{"formula": "C8H10BLiO10", "sg": "P-1", "xc": "HSE06 hybrid DFT", "computed least direct gap [eV]": 4.59, "computed band gap with spin-orbit coupling [eV]": 4.57}
{"formula": "TiCaCsCl6", "sg": "C2", "xc": "HSE06 hybrid DFT", "sizes of the largest moments within atomic spheres (Ti) [μB]": 0.83}
{"formula": "Nb2TaB2", "sg": "P4/mbm", "xc": "r2SCAN meta-GGA", "volume [Å³ per atom]": 13}
{"formula": "BiRaO3", "sg": "C2/m", "xc": "r2SCAN meta-GGA", "mean Bader charge (Ra) [e]": 1.63, "mean Bader charge (Bi) [e]": 2.25, "mean Bader charge (O) [e]": -1.29}